At the DFT (PBE) level, Y3LuO6 in #146 shows a calculated E_gap of 4.45 eV.

At the PET-MAD-S 1.6 (machine-learned potential) level, ZnAg3 in #65 shows a volume per atom of 16.6 Å³/atom.

At the DFT (r2SCAN) level, niobium phosphide in #109 shows a volume per atom of 15.9 Å³/atom.

At the DFT (PBE) level, Ge2ZrTiO6 in #160 shows a volume per atom of 13.6 Å³/atom.

According to DFT (PBE), HfMoN2 in #187 (-1.5% biaxial strain in the (0001) plane) has an electronic density of states near the Fermi level (within about 0.2 eV) of 0.386 states/eV per atom, an average band velocity magnitude at EF of 4.473 10⁵ m/s, an energy difference ΔE with respect to the unstrained lattice of 9.914 meV atom⁻¹ and an average of the two in-plane principal stresses (tension taken as positive) of -8.814 GPa.

At the EAM (force field) level, Co2NiCu in Pmm2 (-3.6% biaxial strain in the (001) plane) shows a volume per atom of 10.8 Å³/atom.

At the DFT (r2SCAN) level, Hg6S2Se3Te in #156 (+2% biaxial strain in the (0001) plane) shows a strain along the (0001) plane normal of -1.696 %.

According to GFN1-xTB (tight binding), wurtzite GaP in P63mc has a C44 of 30.93 GPa.

At the DFT (PBEsol) level, TaNbC2 in Pmm2 shows an E_form of -0.23 eV per atom.

At the DFT (PBEsol) level, W3Hf5Si6Ge2 in #25 (on the lattice of W3Ti5Si6Ge2) shows an average nearest-neighbor distance ⟨dNN⟩ of 2.574 Å and a ⟨dNN⟩ (Hf site, 12-fold coordination) of 2.789 Å.

At the SevenNet-l3i5 (machine-learned potential) level, half-Heusler lithium zinc arsenide in #216 shows a polycrystalline longitudinal elastic wave velocity vl of 4.526 km/s, a transverse elastic wave velocity in the polycrystal of 2.588 km/s and a Debye temperature (elastic) of 327.8 K.

According to DFT (r2SCAN), TaNbW2As8 in #8 (-3% biaxial strain in the (100) plane) has a cell parameter a of 13.86 Å, a length of lattice vector b of 3.287 Å, a cell parameter along the c axis of 8.950 Å, a D_calc of 10.17 g/cc, an average nearest-neighbor distance ⟨dNN⟩ of 2.526 Å and a min. As–1NN distance of 2.388 Å.

According to DFT (LDA), In2NSb in #115 (remark: doubtful) has an electronic density of states near the Fermi level (within about 0.2 eV) of 0.378 states/eV per atom.

At the DFT (PBEsol) level, rhombohedral BiFeO3 in R3c (+3% biaxial strain in the (0001) plane) shows a calculated minimum direct band gap of 0.883 eV.

Experiment gives unstrained BN (hexagonal, P63/mmc) a band gap of 6.4 eV (approximate). According to HSE06@PBE, h-boron nitride (-1.5% biaxial strain in the (0001) plane) has a calculated E_gap of 4.90 eV.

At the DFT (LDA) level, TiMoSe4 in #187 (-1% uniaxial strain along [0001]) shows an energy difference ΔE with respect to the unstrained lattice of 0.353 meV atom⁻¹ and a uniaxial stress (+ tensile, − compressive) of -0.523 GPa.

According to DFT (PBEsol), LaLuIn2O6 in #155 has a volume per atom of 13.4 Å³/atom.

According to MACE-MPA-0 (machine-learned potential), GaAl2N3 in #8 (+1% biaxial strain in the (001) plane) has a volume per atom of 11.2 Å³/atom.

When AlP (F-43m) is measured, the formation enthalpy is -39.8 kcal/mol (298 K). At the PET-OMat-S (machine-learned potential) level, rock-salt AlP in Fm-3m shows an E_form of -0.34 eV per atom.

According to revPBE, Sr2ZrNbO6 in #123 has an electronic density of states near the Fermi level (within about 0.2 eV) of 0.232 states/eV per atom.

At the PBE+D3 level, InGa3As3Sb in #8 (+4.5% uniaxial strain along [001]) shows a calculated E_gap of 0.00 eV.

At the GW (G0W0@LDA) level, HfSnS4 in #164 (at 0.5 GPa) shows a calculated E_gap of 1.77 eV.

At the RPBE level, FePtNi6 in #123 shows a volume per atom of 12.0 Å³/atom.

In experiments on SnS2 (P-3m1), the formation enthalpy is -167.4 kJ/mol (298 K). At the DFT (LDA) level, 2H-SnS2 in P-3m1 shows an E_form of -0.54 eV per atom.